AlCo2Si (space group P4/mmm) | LAK | average DOS within approximately ±0.2 eV of the Fermi level: 0.249 states/eV per atom | mean carrier speed at the Fermi energy: 6.723 10⁵ m/s | spin polarization near the Fermi level: 47.94 % | maximum site-projected spin moment: 0.779 μB
Al2TiSi (space group I-4m2) | r²SCAN | average DOS within approximately ±0.2 eV of the Fermi level: 0.206 states/eV per atom | mean carrier speed at the Fermi energy: 3.009 10⁵ m/s | direction-averaged Drude plasma frequency: 1.710 eV | ħω_p,ab: 1.878 eV | ħω_p,c: 1.312 eV | orientationally averaged ρλ figure of merit: 52.08 10⁻¹⁶ Ω m²
SrZnGa2Sn (space group Imm2) | MGGAC | average DOS within approximately ±0.2 eV of the Fermi level: 0.165 states/eV per atom
ordered VGe0.5Si1.5 (space group Amm2) | r2SCAN+rVV10 | average DOS within approximately ±0.2 eV of the Fermi level: 0.396 states/eV per atom
hexagonal AlPdY | GGA-PBEsol (remark: doubtful: the average over energy may be far from the value at the Fermi level itself, and can even change the other way) | average DOS within approximately ±0.2 eV of the Fermi level: 0.684 states/eV per atom
Ni2Ga2Pb (space group P-3m1) | SCAN+rVV10 | average DOS within approximately ±0.2 eV of the Fermi level: 0.244 states/eV per atom
Al3CuRu2 (space group Amm2) | r2SCAN+D3(BJ)-ATM | average DOS within approximately ±0.2 eV of the Fermi level: 0.391 states/eV per atom
Ge2C (space group I-4m2) | r²SCAN | average DOS within approximately ±0.2 eV of the Fermi level: 0.026 states/eV per atom
Zr3MgN (space group Pm-3m) | GGA-PBEsol | average DOS within approximately ±0.2 eV of the Fermi level: 0.472 states/eV per atom | G_VRH: 74.85 GPa | E_VRH: 189.7 GPa | C11: 241.6 GPa | C12: 83.21 GPa | C44: 72.10 GPa
GaNi2Sb (space group P-6m2), on the lattice of Ni2SnSb | HSE06 | average DOS within approximately ±0.2 eV of the Fermi level: 0.418 states/eV per atom | mean carrier speed at the Fermi energy: 8.169 10⁵ m/s
trigonal barium disilicide | GGA-PBEsol | average DOS within approximately ±0.2 eV of the Fermi level: 0.381 states/eV per atom | mean carrier speed at the Fermi energy: 5.747 10⁵ m/s | direction-averaged Drude plasma frequency: 4.140 eV | ħω_p,ab: 4.412 eV | ħω_p,c: 3.533 eV | orientationally averaged ρλ figure of merit: 19.78 10⁻¹⁶ Ω m²
theta-tantalum mononitride (space group P-6m2), +1.5% biaxial strain in the (10-10) plane | HSE06 | average DOS within approximately ±0.2 eV of the Fermi level: 0.013 states/eV per atom | E_strain: 12.56 meV per atom | ⟨σ∥⟩ (tension positive): 12.30 GPa